Calculated properties

We ran hybrid DFT (HSE06) on SrAuP in Cmc21 and found that its computed band gap is 0.55 eV.
When HP-bismuth oxide in P31c (+1.6% biaxial strain in the (0001) plane) is calculated with r²SCAN0+SOC, the computed band gap is 3.73 eV. Experimentally, unstrained Bi2O3 (phase not stated) has a band gap of 2.8 eV (300 K, direct).
We ran HSE12s on Mo5Cu in P4/mmm and found that its computed band gap is 0.00 eV.
When CsCaBrCl2 in P4/mbm is calculated with hybrid DFT (HSE06), the computed band gap is 6.35 eV.
When Rb2CsTeH in P4/mmm is calculated with hybrid DFT (HSE06), the computed band gap is 3.06 eV.
When AuBiO2 in P21/m is calculated with hybrid DFT (HSE06), the computed band gap is 2.02 eV.
When VMo3N4 in P-6m2 (+3.6% shear strain between [0001] and [1-100]) is calculated with rev-vdW-DF2, the computed band gap is 0.00 eV.
We ran DFT (r2SCAN) on Ag2GaBSSe3 in P1 and found that its computed band gap is 1.56 eV.
When MgTaIr2 in P4/mmm is calculated with LAK, the computed band gap is 0.00 eV.
When VMnCd in I4mm is calculated with LAK, the computed band gap is 0.00 eV.
We ran evGW0@r²SCAN on Na3In2GaO6 in P-31m (+2% uniaxial strain along [0001]) and found that its computed band gap is 4.09 eV.
We ran hybrid DFT (HSE06) on Ba2CaAl2As4 in C2/m and found that its computed band gap is 0.88 eV.